At the PBEsol ΔSCF on r2SCAN+rVV10 geometries level, an F atom (bonded to Si of the surface; F-surface Si 1.65 Å) of reacted NF3 (split into N (on Si) and 3 × F (on Si)) on Si(100)-(2×1) with the dangling bond of every dimer atom saturated by one Cl (at a coverage of 0.85/nm²) (remark: other products may be lower) shows a core-level F 1s binding energy (from the vacuum level of the adsorbate-free surface, calibrated to one measured line) of 691.21 eV.

According to ωB97M-V//ωB97X-D3(BJ), gaseous IrF2Cl⁺ (cation of: chlorodifluoroiridium) (remark: a ground state's spin is unsure) has a ground-state spin multiplicity of 4.

According to ωB97M-V//ωB97X-D3(BJ), the gas-phase reaction e + PO$_{2}$F → POF + O⁺ + 2e (remark: not checked against measurements) has a thermochemical threshold energy at 0 K of 18.37 eV.

At the rev-vdW-DF2 level, H2 adsorbed on Rh(111) precovered with 7.9 H per nm² (1.01 nm² cell) (remark: this method missed its lab check on clean surfaces; it may split as it lands) shows a change in adsorption energy from the clean surface (positive if weaker) of 0.07 eV.

At the r2SCAN+rVV10 level, atomic Cl adsorbed on bare α-MoO$_{3}$(010) (surface coverage 0.77 /nm²) shows a deformation energy of the surface of 0.02 eV, an interaction energy of the deformed adsorbate and surface of -0.24 eV, a nonlocal dispersion term of the adsorption energy of -0.12 eV and a zero-point energy change on adsorption of 0.01 eV.

At the r2SCAN+rVV10 level, a free-standing (001) film of 8 cation layers cut from polar orthorhombic (Pca21) HfO2 (polar axis c, with 2 H2O taken up on each face and 1 × (H⁺ taken off on the positive face and H⁺ added on the negative face) per 26 Å² cell) (remark: not checked against measurements; sensitive to the arrangement of H; the k-mesh can miss a band edge) shows an electron affinity (from the bulk band edge, polarization's positive face) of 1.15 eV and an electron affinity (from the bulk band edge, polarization's negative face) of 0.23 eV.

At the DD-PBE0 on HSE06 geometries level, a N-for-O substitution in Ga1 In1 O4 Zn1 (P2/m) (row-ordered Ga/Zn, q = 0, S = 1/2, O site coordinated by 2 Ga and 2 Zn (mean distance 2.03 Å), approximately Cs symmetry) shows a net spin on all the Ga atoms of -0.01 electrons, a net spin on all the In atoms of 0.00 electrons, a net spin on all the N atoms of 0.84 electrons, a net spin on all the O atoms of 0.15 electrons and a net spin on all the Zn atoms of 0.02 electrons.

At the a collision-limit estimate on CCSD(T)//PBE0-D3(BJ) level, the gas-phase reaction ScCl2(OH) → ScCl2 + OH (remark: not checked against measurements) shows a log10 of an upper bound on the high-pressure rate constant in s⁻¹ (200 °C) of -42.7, a log10 of an upper bound on the high-pressure rate constant in s⁻¹ (300 °C) of -32.3 and a log10 of an upper bound on the high-pressure rate constant in s⁻¹ (400 °C) of -25.0.

At the HSE06 (partly with r2SCAN force constants) + T-matrix and Boltzmann transport level, Ge on Mg's site in MgO (Fm-3m) (charge +2, no free-carrier scattering, 1e20 defects/cm³) (remark: the same calculation in r2SCAN missed its lab check on dopants that give free carriers; the defect's scattering is probably a little low) shows a mean phonon-defect scattering rate (2 THz) of 0.57 ns⁻¹, a mean phonon-defect scattering rate (3 THz) of 3.4 ns⁻¹, a mean phonon-defect scattering rate (4 THz) of 17 ns⁻¹, a mean phonon-defect scattering rate (6 THz) of 170 ns⁻¹, a mean phonon-defect scattering rate (8 THz) of 110 ns⁻¹ and a mean phonon-defect scattering rate (12 THz) of 140 ns⁻¹.

According to r2SCAN-D4//ωB97X-D3(BJ), gaseous Co(acac)⁻ (quartet, anion of: (acetylacetonato)cobalt) (remark: the doublet is spin-contaminated, so the true gap may differ much) has an electronic energy of the doublet relative to the quartet of 0.22 eV.

At the ωB97M-V//ωB97X-D3(BJ) level, gaseous MoEtCl3 (name: trichloro(ethyl)molybdenum) shows a change in the cation's energy on relaxing from the neutral's geometry (the cation is rearranged) of -0.37 eV and a change in the anion's energy on relaxing from the neutral's geometry of -0.78 eV.

At the HSE06 level, V_O + 2 N (replacing 2 O beside the vacancy) near the a-InGaZnO$_{4}$/a-SiO$_{2}$ interface (model no. 2) (d$_{int}$ = 2.3 Å (in a-InGaZnO$_{4}$, from interface #1)) (remark: one site in one model; the defect moves or rebonds away from this site; this method missed its lab check) shows an isotropic N-14 hyperfine coupling of the atom with the most spin (charge state +1) of 28.8 MHz.

At the rev-vdW-DF2 level, SiN(CH$_{3}$)$_{2}$ adsorbed on Ru/Si-terminated CsCl-type RuSi(110) (remark: this method missed its lab check) shows a formation energy (against CH4(g), NH3(g), SiH4(g) and H2(g)) of 0.34 eV.

According to ωB97M-V//r2SCAN+rVV10, the reaction C5H13O3Si* + H2O → C5H14O3Si + OH* at a full inhibitor layer of trimethoxy(propyl)silane (bound by Si(nPr)(OMe)3 + H* → SiC5H13O2* + CH4O; 1.6 per nm²) on amorphous Ta$_{2}$O$_{5}$ surface bearing 4.7 OH groups per nm² (supercell area of 1.27 nm²) (remark: r2SCAN+rVV10 missed its lab check on layers' densities and losses; one patch of a glass that a learned potential made; the slab has a lower form) has an activation barrier (from the adsorbed state) of 1.21 eV, a transition-state energy (relative to the separated reactants) of 0.71 eV, a reaction energy (from the separated reactants to the adsorbed products) of 0.08 eV, a reaction energy (from the separated reactants to the separated products) of 1.59 eV and a desorption energy of the gaseous product of 1.51 eV.

At the r2SCAN+rVV10 level, the α-PbO$_{2}$ phase of TiO$_{2}$ with 1 B substituting for Ti and 1 F for O per 8-formula-unit cell (energetically preferred among sampled configurations, mechanically free) (remark: this method missed its lab check; these methods wrongly put other TiO2 phases below rutile; the α-PbO2-type cell's phonons weren't tested) shows an energy relative to the rutile phase of 4.0 meV per formula unit.

According to r2SCAN, a C-for-N substitution complexed with a B monovacancy in B1 N1 (F-43m) (charge -2, atom: C with 3 B at 1.55 Å, part of the defect) has a Bader charge of C (ground state) of -1.61 e.

At the r2SCAN level, monoclinic P21/c Hf$_{0.5}$Zr$_{0.5}$O$_{2}$ with 6.25% cation-site Ga doping and 1.56% of O sites vacant for charge compensation (+3% biaxial strain relative to the polar phase's (001) plane, lowest-energy orientation for this phase, one Hf$_{15}$Zr$_{15}$Ga$_{2}$O$_{63}$ SQS cell) (remark: not checked against measurements) shows a mean static permittivity (at fixed strain) of 19.0, a static permittivity normal to the film (at fixed strain, with its long axis in the film's plane and its twofold axis in the film's plane) of 20.7, a mean optical permittivity of 4.62, a lowest principal static permittivity (at fixed strain) of 16.3, a middle principal static permittivity (at fixed strain) of 19.6 and a highest principal static permittivity (at fixed strain) of 21.2.

According to RPBE//rev-vdW-DF2, B-Nb2O5 (C2/c) (remark: not checked against measurements; has imaginary modes) has a harmonic free energy of formation at 200 °C (from solid Nb and O2 gas at 1 bar) of -2.138 eV/atom, a harmonic free energy of formation at 300 °C (from solid Nb and O2 gas at 1 bar) of -2.073 eV/atom and a harmonic free energy of formation at 400 °C (from solid Nb and O2 gas at 1 bar) of -2.008 eV/atom.

At the CCSD(T)//PBE0-D3(BJ) level, the gas-phase reaction SiMe3(tBu) → SiHMe3 + Me2C=CH2 (remark: not checked against measurements) shows an activation enthalpy at 298 K (one step) of 380.7 kJ/mol.

According to transition-state theory on rev-vdW-DF2//r2SCAN+rVV10, H2 adsorbed on amorphous TiO2 with 4.1 OH per nm², carrying the product of Mo(CO)6 → Mo(CO)5* + CO (1.46 nm² cell, gas at 10 Pa) (remark: not checked against measurements; one patch of a glass that a learned potential made) has a log10 of the equilibrium fractional coverage by the intact molecule, ignoring reactions (250 °C) of -7.5.

According to harmonic transition-state theory on r2SCAN+rVV10//rev-vdW-DF2, N(CH$_{3}$)$_{2}$ ligand loss, Al(N(CH$_{3}$)$_{2}$)I2* → AlI$_{2}$* + N(CH$_{3}$)$_{2}$*, on the Al/Sc-terminated (111) face of Al$_{3}$Sc (remark: the same calculation in rev-vdW-DF2 missed its lab check on barriers) has a log10 of the forward rate constant in s⁻¹ (200 °C) of 3.6, a log10 of the forward rate constant in s⁻¹ (300 °C) of 5.4, a log10 of the forward rate constant in s⁻¹ (400 °C) of 6.6, a log10 of the backward rate constant in s⁻¹ (300 °C, per site at unit coverages) of 8.9 and a log10 of the reaction probability per collision from the gas (300 °C) of 0.0.

According to RPBE//rev-vdW-DF2, the reaction TiCpCl3* + SiI3* → TiCpCl2* + SiClI3* on Si-terminated TiSi(210) (axes b < c < a) (remark: this method puts whole depositions too far uphill; an adsorbate has partly split) has a reaction energy (each species adsorbed separately) of -0.03 eV.

According to r2SCAN+rVV10, the reaction Ru(PhEt)(Et-chd) → Ru(PhEt)* + Et-chd* (Ru(PhEt)(Et-chd) = (1-ethyl-1,4-cyclohexadiene)(ethylbenzene)ruthenium) at a full inhibitor layer of acetylacetone (enol) (bound by Hacac → C5H7O2* + ½ H2; 3.4 per nm²) on pristine TiN(100) (supercell area of 1.78 nm²) (remark: not checked against measurements; a surface atom is drawn up, over an unknown barrier; from a constrained structure, not a true saddle; its electronic state is in doubt) has a transition-state energy (relative to the separated reactants) of 6.18 eV, an activation barrier (from the adsorbed state) of 6.88 eV and a shift of the transition-state energy by the inhibitor (inhibited less uninhibited surface, each at its best site) of 6.08 eV.

According to r2SCAN+rVV10, a CuInP2S6-type monolayer of CuInP2S6 at the transition state of uniform reversal with its dipole like the polar form's (the polar form is taken with its dipole pointing up, in an applied vertical field D/ε0, positive upward, atoms held fixed) (remark: not checked against measurements) has an energy relative to its polar form at 2 V/nm of 260.95 meV per 10-atom cell.